Computed values

Crystal & Case & Theory & Remark & Standard deviation over samples of the formation energy at the most stable site (charge +2) [eV] \\
\hline
oxygen vacancy in low-density amorphous InGaZnO4 (5.24 g/cm³) & Fermi level at the conduction band minimum, against ½O2 & HSE06 (relaxed in HSE06) & a learned potential made the glass; not checked against measurements & 0.27 \\